Within r2SCAN shifted to the HSE06 gap, silver hexafluorogermanate (#14) is found to have a refractive index at 589 nm at 23° to the c axis of 1.58, a refractive index n_b at 589 nm of 1.58 and a refractive index for 589 nm light polarised at an angle of 55° to the a-axis of 1.61.